First-principles data

Q: What does HSE give for a 2D form of Br1 I1 Ni1 (remark: doubtful)?
A: The electron affinity is 3.60 eV.

Q: What does HSE give for a 2D form of Mo1 S4 W1 (+0.5% biaxial strain in its plane)?
A: The electron affinity is 4.09 eV.

Q: What does LDA give for a 2D form of tin disulfide (SnS2) (+0.75% biaxial strain in its plane)?
A: The electron affinity is 5.45 eV.

Task: estimate the optB88-vdW result for a 2D form of indium monosulfide (InS).
Answer: electron affinity 5.04 eV